DFT results

crystal & symmetry & functional & result \\
\hline
Ti$_{4}$GaSn & #12 & r²SCAN & mean Bader charge (Ti) 0.62 e; mean Bader charge (Ga) -1.19 e; mean Bader charge (Sn) -1.30 e \\
Cs$_{3}$La$_{2}$TbSe$_{6}$ & #12 & r2SCAN+rVV10 & mean Bader charge (Cs) 0.77 e; mean Bader charge (La) 1.86 e; mean Bader charge (Tb) 1.90 e; mean Bader charge (Se) -1.32 e \\